Simulation summary

According to r²SCAN on HSE06 geometries, the (Mg_{Si}–P_{C}) defect complex in 4H-carborundum in P6₃mc, no. 186 (4H polytype, q = +1, S = 1, C(k)–Si(k) pair, ≈Cs point group) (remark: such values missed their lab check; not corrected for spin contamination; D's sign means little) has a zero-field splitting D (spin-spin part only) of -2057 MHz and a size of the zero-field splitting E (spin-spin part only) of 619 MHz.